DFT results

According to r2SCAN+rVV10, triclinic C$_6$H$_{12}$N$_2$PdS$_4$ (space group No. 2) (-3% (100) biaxial strain, out-of-plane dimension fixed) has a hole conductivity effective mass (directional harmonic mean) of 2.245 m₀, an energy relative to the unstrained structure of 2.942 meV atom⁻¹ and a mean in-plane stress (negative in compression) of -1.645 GPa.

According to PBEsol, orthorhombic zirconium hafnium oxide Zr$_3$HfO$_8$ (space group No. 25) (remark: doubtful) has a hole conductivity effective mass (directional harmonic mean) of 1.728 m₀.

According to mTASK, tetragonal gallium aluminum nitride GaAl$_4$N$_5$ (space group No. 87) (-4.5% [100] uniaxial strain, lateral dimensions fixed) has a hole conductivity effective mass (directional harmonic mean) of 0.589 m₀.

At the r2SCAN+rVV10 level, monoclinic TiPtS$_3$Se (space group No. 6) shows a hole conductivity effective mass (directional harmonic mean) of 0.830 m₀, a G$_{VRH}$ of 25.14 GPa, a VRH-averaged elastic modulus E of 62.68 GPa and a VRH Poisson's ratio of 0.247.

According to PBEsol, monoclinic bismuth disulfide (BiS$_2$) (space group No. 12) (under 1 GPa pressure) has a hole conductivity effective mass (directional harmonic mean) of 0.300 m₀.

At the r2SCAN level, orthorhombic MgZn$_3$STe$_3$ (space group No. 38) (ε_[100] = +2%, uniaxial) shows a hole conductivity effective mass (directional harmonic mean) of 0.335 m₀, an energy relative to the unstrained structure of 1.796 meV atom⁻¹ and a uniaxial stress (+ tensile, − compressive) of 1.049 GPa.

According to PBEsol, rhombohedral H$_4$MnAs$_3$NS$_6$ (space group No. 146) (+2.25% (0001) biaxial strain, out-of-plane dimension fixed) (remark: doubtful) has a hole conductivity effective mass (directional harmonic mean) of 1.416 m₀.

According to rev-vdW-DF2, monoclinic LiH$_3$O$_2$ (space group No. 12) ((001) plane strained biaxially by -1.5%) (remark: doubtful) has a hole conductivity effective mass (directional harmonic mean) of 3.272 m₀.

According to r2SCAN, cubic thallium monofluoride (TlF) (space group No. 225) has a hole conductivity effective mass (directional harmonic mean) of 0.507 m₀.

At the revTPSS level, Mg4SSe2Te (space group C222) (+1.6% uniaxial strain along [001]) shows a hole conductivity effective mass (directional harmonic mean) of 1.421 m₀.

According to HLE16, C3BrN (space group P21/m) (at 3 GPa) (remark: doubtful) has a hole conductivity effective mass (directional harmonic mean) of 1.692 m₀.

At the TPSS level, triclinic SrAg$_2$SiS$_3$Se (space group No. 1) shows a hole conductivity effective mass (directional harmonic mean) of 0.396 m₀.